Simulation summary

| compound | symmetry | method | remark | Ba₄Au₃–Ba₄Cu₃ mixing energy (C2/m endmembers as reference) [meV/atom] |
|---|---|---|---|---|
| Ba4Cu2Au | C2/m | DFT (r2SCAN) | doubtful: the cell and its end members may not have kept one structure | 15.22 |